DFT results

Q: What does PBEsol on HSE06 geometries give for an In substitutional on Al in alpha-Al2O3 (R-3c) (charge -1, spin 1/2, about C3 symmetry, nucleus: Al with 6 O at 1.85 to 1.99 Å, 4.84 Å from the atom with the most spin, mean of 3 alike) (remark: this charge is never the stable one; the isotropic part lacks core polarization)?
A: The isotropic ²⁷Al hyperfine coupling a is 18.1 MHz and the axial ²⁷Al hyperfine coupling b (A∥ = a + 2b) is 0.29 MHz.

Task: estimate the DD-PBE0 on HSE06 geometries result for a vacancy of N next to interstitial H in wurtzite AlN (P63mc) (charge +1, spin 1/2, about C1 symmetry, nucleus: Al with 3 N at 1.85 to 1.89 Å, 3.17 Å from the atom with the most spin) (remark: this charge is never the stable one; the isotropic part lacks core polarization).
Answer: isotropic ²⁷Al hyperfine coupling a 216 MHz and axial ²⁷Al hyperfine coupling b (A∥ = a + 2b) 20.7 MHz